Ta$_{2}$Nb$_{4}$C$_{3}$ (P$\bar{3}$m1) by LDA → formation energy -0.59 eV/atom
Zn$_{2}$Pb$_{2}$AsP$_{2}$Sb (C2) by HSE06 → formation energy -0.03 eV/atom
In3GaP3Bi (Cm) by MACE-MPA-0 (machine-learned potential) → formation energy -0.13 eV/atom
LaWN$_{3}$ (P2$_{1}$/m) by PET-MAD-S 1.6 (machine-learned potential) → formation energy -1.21 eV/atom
Ba4MgSn (P4/mmm) by LAK (remark: doubtful: it includes the strain energy of another functional's geometry) → formation energy -0.24 eV/atom
Ti$_{2}$WIn (P4/mmm) by HSE06 → formation energy -0.21 eV/atom
cubic BaNbO$_{3}$ by RPA@r²SCAN (remark: doubtful: it includes the strain energy of another functional's geometry) → formation energy -3.06 eV/atom
Cd$_{3}$STe$_{2}$ (Cmc2$_{1}$) by SG4 → formation energy -0.40 eV/atom
Ti$_{2}$VSi$_{2}$Ge (Cmmm) by r²SCAN+rVV10 → formation energy -0.45 eV/atom
IrCu$_{2}$Al (I4/mmm) by WC → formation energy -0.23 eV/atom
Au$_{3}$CuCl$_{4}$ (I$\bar{4}$2m) by PET-OMat-S (machine-learned potential) → formation energy -0.13 eV/atom
InAuSb$_{2}$ (Cmmm) by r2SCAN → formation energy -0.07 eV/atom
Ba$_{2}$N$_{2}$Cl (C2/c) by PBEsol → formation energy -1.35 eV/atom
Mg3Y3AuSi2 (P-62m) by PET-OMat-S (machine-learned potential) → formation energy -0.69 eV/atom
Hf$_{2}$Zr$_{3}$In (P4/mmm) by HSE06 (remark: doubtful: it includes the strain energy of another functional's geometry) → formation energy -0.10 eV/atom
Sc$_{5}$Ga$_{3}$N$_{8}$ (R$\bar{3}$m) by BEEF-vdW (remark: doubtful: it includes the strain energy of another functional's geometry) → formation energy -1.13 eV/atom
LaHfRh$_{2}$ (P4/mmm) by HSE06 → formation energy -0.91 eV/atom
SrIrGe$_{2}$ (R$\bar{3}$m) by HSE06 → formation energy -0.56 eV/atom
Bi$_{2}$ScAlO$_{6}$ (R3) by LDA → formation energy -2.43 eV/atom
CdTlGaSe$_{2}$Te$_{2}$ (C2) by r2SCAN → formation energy -0.46 eV/atom
ScZnIn (F-43m) by HSE06 → formation energy -0.36 eV/atom
Al$_{7}$N$_{2}$P$_{5}$ (R3m) by r²SCAN+D4 → formation energy -0.71 eV/atom
BaLaIr (P3m1) by PBEsol → formation energy -0.33 eV/atom
MgMoAu$_{2}$ (P4/mmm) by r2SCAN → formation energy -0.08 eV/atom
In4Sn4BiSb3 (P-43m) by LDA → formation energy 0.15 eV/atom
ZnInGaS$_{3}$Te (P1) by AM05 (remark: doubtful: it includes the strain energy of another functional's geometry) → formation energy -0.55 eV/atom
MgLi$_{2}$SnTe$_{4}$ (I$\bar{4}$) by PBEsol → formation energy -0.62 eV/atom
CsRb$_{2}$LiF$_{4}$ (Imm2) by PBEsol → formation energy -2.65 eV/atom
HfZrAl (P6$_{3}$/mmc) by PBEsol → formation energy -0.32 eV/atom
SrTiBr6 (R-3m) by rev-vdW-DF2 → formation energy -1.72 eV/atom
W$_{2}$ZrTiN$_{4}$ (P3m1) by PET-OMAD-S (machine-learned potential) → formation energy -1.05 eV/atom
GaScIn$_{2}$N$_{4}$ (Cm) by PBEsol → formation energy -0.44 eV/atom